First-principles data

Q: What does PBE+D3(BJ) give for Al4Ga2PAs5 (space group P3m1)?
A: The hole mass (harmonic mean over directions) is 0.217 m_e.

Task: estimate the PBE+D3(BJ) result for H2Sb2HfO6 (space group P-3m1) (at 1.5 GPa).
Answer: calculated smallest direct gap 3.155 eV

Task: estimate the WC result for Ga3In2PSb4 (space group R3m) (-1% biaxial strain in the (10-10) plane).
Answer: volume 29.4 Å³ per atom

Task: estimate the AM05 result for alpha-Bi2O3 (space group P21/c) (-3% biaxial strain in the (010) plane).
Answer: hole mass (harmonic mean over directions) 1.198 m_e

Task: estimate the PET-OMat-S (machine-learned potential) result for BiPbZn2 (space group Pm) (remark: doubtful).
Answer: bulk modulus 47 GPa

Task: estimate the HSE06@PBE result for Cs2Nb2I3Br3 (space group Amm2).
Answer: calculated band gap 1.44 eV

Q: What does PBE give for Al2GaInO6 (space group R3) (+2% biaxial strain in the (0001) plane, other dimensions held)?
A: The mean distance to the nearest neighbour is 1.965 Å, the shortest distance from In to its first shell of neighbours is 2.129 Å and the longest distance from In to its first shell of neighbours is 2.310 Å.

Q: What does PET-OMat-S (machine-learned potential) give for GaInN2 (space group P-4m2)?
A: The energy of formation is -0.19 eV per atom.